Computed values

At the r²SCAN level, CsLuW2O8 (P2/c) shows a wavenumber of the most intense infrared band of 637 1/cm, an integrated intensity of the strongest infrared absorption band of 1607 km/mol, a sum of infrared (IR) band intensities of 9362 km/mol and a highest longitudinal-optic (LO) polar mode frequency of 978 1/cm. According to r²SCAN, Rb2O2 (Immm) has a wavenumber of the most intense infrared band of 206 1/cm, an integrated intensity of the strongest infrared absorption band of 218 km/mol, a sum of infrared (IR) band intensities of 606 km/mol and a highest longitudinal-optic (LO) polar mode frequency of 302 1/cm. According to r²SCAN, inverse spinel dizinc stannate (P4122, no. 91) has a wavenumber of the most intense infrared band of 389 1/cm, an integrated intensity of the strongest infrared absorption band of 552 km/mol, a sum of infrared (IR) band intensities of 4098 km/mol and a highest longitudinal-optic (LO) polar mode frequency of 657 1/cm. According to r²SCAN, B36CCa3Si9 (R3m, no. 160) has a wavenumber of the most intense infrared band of 910 1/cm, an integrated intensity of the strongest infrared absorption band of 937 km/mol, a sum of infrared (IR) band intensities of 7431 km/mol and a highest longitudinal-optic (LO) polar mode frequency of 1060 1/cm. According to r²SCAN+U and HSE06, Cl2Cr3F6K2 (P21/c, no. 14) has a wavenumber of the most intense infrared band of 490 1/cm, an integrated intensity of the strongest infrared absorption band of 579 km/mol, a sum of infrared (IR) band intensities of 2643 km/mol and a highest longitudinal-optic (LO) polar mode frequency of 568 1/cm. According to r²SCAN and HSE06, AsCuO4Tl (C2/c, no. 15) has a wavenumber of the most intense infrared band of 852 1/cm, an integrated intensity of the strongest infrared absorption band of 489 km/mol, a sum of infrared (IR) band intensities of 3383 km/mol and a highest longitudinal-optic (LO) polar mode frequency of 900 1/cm. According to r²SCAN, Bi2IO4Tm (P4/mmm, no. 123) has a wavenumber of the most intense infrared band of 256 1/cm, an integrated intensity of the strongest infrared absorption band of 4529 km/mol, a sum of infrared (IR) band intensities of 7404 km/mol and a highest longitudinal-optic (LO) polar mode frequency of 530 1/cm. At the r²SCAN+U and HSE06 level, Ni2O8P2Sr (P-1, no. 2) shows a wavenumber of the most intense infrared band of 1042 1/cm, an integrated intensity of the strongest infrared absorption band of 993 km/mol, a sum of infrared (IR) band intensities of 7960 km/mol and a highest longitudinal-optic (LO) polar mode frequency of 1169 1/cm. At the r²SCAN+rVV10 and r²SCAN level, diantimony trisulfide (Sb2S3) (C2/m, no. 12) shows a wavenumber of the most intense infrared band of 118 1/cm, an integrated intensity of the strongest infrared absorption band of 1250 km/mol, a sum of infrared (IR) band intensities of 3450 km/mol and a highest longitudinal-optic (LO) polar mode frequency of 352 1/cm. At the r²SCAN level, Al2InP3 (Cc, no. 9) shows a wavenumber of the most intense infrared band of 425 1/cm, an integrated intensity of the strongest infrared absorption band of 499 km/mol, a sum of infrared (IR) band intensities of 2856 km/mol and a highest longitudinal-optic (LO) polar mode frequency of 478 1/cm. At the r²SCAN level, cadmium pyroantimonate (Cd2Sb2O7) (Fd-3m, no. 227) shows a wavenumber of the most intense infrared band of 706 1/cm, an integrated intensity of the strongest infrared absorption band of 2852 km/mol, a sum of infrared (IR) band intensities of 7839 km/mol and a highest longitudinal-optic (LO) polar mode frequency of 785 1/cm. At the r²SCAN level, RuSbS (P21/c) shows a wavenumber of the most intense infrared band of 308 1/cm, an integrated intensity of the strongest infrared absorption band of 288 km/mol, a sum of infrared (IR) band intensities of 1593 km/mol and a highest longitudinal-optic (LO) polar mode frequency of 411 1/cm. At the r²SCAN level, Ag2CaP2Sr (P-3m1, no. 164) shows a wavenumber of the most intense infrared band of 243 1/cm, an integrated intensity of the strongest infrared absorption band of 1423 km/mol, a sum of infrared (IR) band intensities of 2586 km/mol and a highest longitudinal-optic (LO) polar mode frequency of 286 1/cm. According to r²SCAN, La3NbO7 (Pnma, no. 62) has a wavenumber of the most intense infrared band of 217 1/cm, an integrated intensity of the strongest infrared absorption band of 1976 km/mol, a sum of infrared (IR) band intensities of 13997 km/mol and a highest longitudinal-optic (LO) polar mode frequency of 819 1/cm. At the r²SCAN+rVV10 and r²SCAN level, spinel CdSc2Se4 shows a wavenumber of the most intense infrared band of 198 1/cm, an integrated intensity of the strongest infrared absorption band of 2508 km/mol, a sum of infrared (IR) band intensities of 3066 km/mol and a highest longitudinal-optic (LO) polar mode frequency of 302 1/cm. At the r²SCAN+rVV10 and r²SCAN level, antimony sulfide bromide (SbSBr) (Pnma, no. 62) shows a wavenumber of the most intense infrared band of 34 1/cm, an integrated intensity of the strongest infrared absorption band of 486 km/mol, a sum of infrared (IR) band intensities of 1108 km/mol and a highest longitudinal-optic (LO) polar mode frequency of 333 1/cm. At the r²SCAN+U and HSE06 level, BaMn(BO3)2 (R-3) shows a wavenumber of the most intense infrared band of 1184 1/cm, an integrated intensity of the strongest infrared absorption band of 8598 km/mol, a sum of infrared (IR) band intensities of 12440 km/mol and a highest longitudinal-optic (LO) polar mode frequency of 1367 1/cm. At the r²SCAN+rVV10 and r²SCAN level, gallium monotelluride (GaTe) (R-3m, no. 166) shows a wavenumber of the most intense infrared band of 180 1/cm, an integrated intensity of the strongest infrared absorption band of 204 km/mol, a sum of infrared (IR) band intensities of 216 km/mol and a highest longitudinal-optic (LO) polar mode frequency of 204 1/cm. According to r²SCAN+rVV10 and r²SCAN, 2H-tungsten(IV) telluride has a wavenumber of the most intense infrared band of 200 1/cm, an integrated intensity of the strongest infrared absorption band of 117 km/mol, a sum of infrared (IR) band intensities of 129 km/mol and a highest longitudinal-optic (LO) polar mode frequency of 246 1/cm. At the r²SCAN level, CN2O2Tm2 (P-3m1, no. 164) shows a wavenumber of the most intense infrared band of 2145 1/cm, an integrated intensity of the strongest infrared absorption band of 3364 km/mol, a sum of infrared (IR) band intensities of 7015 km/mol and a highest longitudinal-optic (LO) polar mode frequency of 2240 1/cm. According to r²SCAN, hexagonal perovskite RbMgH3 (P63/mmc) has a wavenumber of the most intense infrared band of 643 1/cm, an integrated intensity of the strongest infrared absorption band of 2413 km/mol, a sum of infrared (IR) band intensities of 8699 km/mol and a highest longitudinal-optic (LO) polar mode frequency of 1256 1/cm. At the r²SCAN level, Cu3S3Y (R-3, no. 148) shows a wavenumber of the most intense infrared band of 225 1/cm, an integrated intensity of the strongest infrared absorption band of 900 km/mol, a sum of infrared (IR) band intensities of 2156 km/mol and a highest longitudinal-optic (LO) polar mode frequency of 328 1/cm. According to r²SCAN+rVV10 and r²SCAN, defect chalcopyrite cadmium indium selenide (I-4, no. 82) has a wavenumber of the most intense infrared band of 198 1/cm, an integrated intensity of the strongest infrared absorption band of 478 km/mol, a sum of infrared (IR) band intensities of 1164 km/mol and a highest longitudinal-optic (LO) polar mode frequency of 233 1/cm. At the r²SCAN+rVV10 and HSE06 level, C10H8Cl2MnN2 (Pban) shows a wavenumber of the most intense infrared band of 1638 1/cm, an integrated intensity of the strongest infrared absorption band of 283 km/mol, a sum of infrared (IR) band intensities of 1986 km/mol and a highest longitudinal-optic (LO) polar mode frequency of 3173 1/cm. According to r²SCAN, Al2B2F2O6Sn (I41/amd, no. 141) has a wavenumber of the most intense infrared band of 1308 1/cm, an integrated intensity of the strongest infrared absorption band of 1653 km/mol, a sum of infrared (IR) band intensities of 8819 km/mol and a highest longitudinal-optic (LO) polar mode frequency of 1428 1/cm. According to r²SCAN+rVV10 and r²SCAN, BiF8Ta (P21/m, no. 11) has a wavenumber of the most intense infrared band of 544 1/cm, an integrated intensity of the strongest infrared absorption band of 708 km/mol, a sum of infrared (IR) band intensities of 3551 km/mol and a highest longitudinal-optic (LO) polar mode frequency of 727 1/cm. At the r²SCAN level, barium zirconium borate (BaZr(BO3)2) (R-3, no. 148) shows a wavenumber of the most intense infrared band of 1232 1/cm, an integrated intensity of the strongest infrared absorption band of 7323 km/mol, a sum of infrared (IR) band intensities of 11362 km/mol and a highest longitudinal-optic (LO) polar mode frequency of 1401 1/cm. According to r²SCAN+rVV10 and r²SCAN, ClH2HoO2 (P21/m, no. 11) has a wavenumber of the most intense infrared band of 3698 1/cm, an integrated intensity of the strongest infrared absorption band of 811 km/mol, a sum of infrared (IR) band intensities of 2998 km/mol and a highest longitudinal-optic (LO) polar mode frequency of 3721 1/cm. According to r²SCAN+rVV10 and r²SCAN, Bi2ClInS4 (C2/m, no. 12) has a wavenumber of the most intense infrared band of 169 1/cm, an integrated intensity of the strongest infrared absorption band of 1153 km/mol, a sum of infrared (IR) band intensities of 4729 km/mol and a highest longitudinal-optic (LO) polar mode frequency of 295 1/cm. At the r²SCAN+rVV10 and r²SCAN level, BaFSe (C2/m, no. 12) shows a wavenumber of the most intense infrared band of 251 1/cm, an integrated intensity of the strongest infrared absorption band of 211 km/mol, a sum of infrared (IR) band intensities of 638 km/mol and a highest longitudinal-optic (LO) polar mode frequency of 327 1/cm. At the r²SCAN+U and HSE06 level, Ni(NO3)2 (Pa-3) shows a wavenumber of the most intense infrared band of 1378 1/cm, an integrated intensity of the strongest infrared absorption band of 4959 km/mol, a sum of infrared (IR) band intensities of 5509 km/mol and a highest longitudinal-optic (LO) polar mode frequency of 1483 1/cm. According to r²SCAN+rVV10 and r²SCAN, As2O4Sr (C2, no. 5) has a wavenumber of the most intense infrared band of 755 1/cm, an integrated intensity of the strongest infrared absorption band of 748 km/mol, a sum of infrared (IR) band intensities of 3935 km/mol and a highest longitudinal-optic (LO) polar mode frequency of 825 1/cm.